| Formula | Space group | Case | Theory | Adsorption energy of intact H₂ (r²SCAN) [eV] |
|---|---|---|---|---|
| monoclinic La₃O₃Se(001) surface | C2/m | - | r2SCAN | -0.09 |
| rock-salt ZrC(100) surface | - | - | r2SCAN | -0.12 |
| monoclinic Nd₄Mg₇Ge₆(314̄) surface | C2/m | - | r2SCAN | -0.23 |
| tetragonal LaSnO(201) surface | P4/nmm | - | r2SCAN | -0.06 |
| trigonal CaZn₂As₂(101̄1) surface | P3̄m1 | - | r2SCAN | -0.09 |
| Cu2CdSnTe3S | Cm | (010) surface | r2SCAN | -0.07 |
| L12 MnPd₃(111) surface | Pm3̄m | - | r2SCAN | -0.26 |
| triclinic Ca₄Ti₄O₁₁(100) surface | P1 | - | r2SCAN | -0.08 |